First-principles data

- SrLa$_{5}$N$_{6}$ (space group C2/m, monoclinic): r²SCAN interband contribution to ε$_{2}$ at 3 eV 3.4, interband contribution to ε$_{2}$ at 5 eV 5.6
- La$_{2}$NiPt (space group P2$_{1}$/m, monoclinic): r²SCAN interband contribution to ε$_{2}$ at 3 eV 11, interband contribution to ε$_{2}$ at 5 eV 8.9
- Sr$_{4}$AuSb$_{2}$ (space group R$\bar{3}$m, rhombohedral): r²SCAN+rVV10 interband contribution to ε$_{2}$ at 0.5 eV 8.5, interband contribution to ε$_{2}$ at 0.75 eV 11, interband contribution to ε$_{2}$ at 1 eV 8.0, interband contribution to ε$_{2}$ at 1.25 eV 4.4, interband contribution to ε$_{2}$ at 1.5 eV 2.3, interband contribution to ε$_{2}$ at 2 eV 6.8
- HfZr$_{2}$Ni$_{9}$ (space group P4/mmm, tetragonal): r²SCAN interband contribution to ε$_{2}$ at 0.5 eV 7.3, interband contribution to ε$_{2}$ at 0.75 eV 16, interband contribution to ε$_{2}$ at 1 eV 15, interband contribution to ε$_{2}$ at 1.25 eV 19, interband contribution to ε$_{2}$ at 1.5 eV 43, interband contribution to ε$_{2}$ at 2 eV 45